{"compound": "cubic BaTiO3", "space_group": "Pm-3m", "system": "at 3 GPa", "method": "rigid-ion Morse (force field)", "modulus of rigidity (Hill average) [GPa]": 93.33, "modulus of elasticity (Hill average) [GPa]": 238.1, "C11 [GPa]": 248.6, "C12 [GPa]": 141.0, "C44 [GPa]": 134.9, "measured": "BaTiO3 (cubic, Pm-3m) at ambient pressure: Young's modulus = 120 GPa (ceramic, above Tc), C11 = 214 GPa, C12 = 140 GPa, C44 = 108 GPa (single crystal, paraelectric phase); BaTiO3 (tetragonal, P4mm) at ambient pressure: shear modulus = 67 GPa (293 K, polycrystal average from single-crystal data)"}
{"compound": "trigonal YAgZnP₂ (yttrium silver zinc phosphide)", "space_group": "No. 156", "method": "LDA", "average volume per atom [Å3/atom]": 18.1}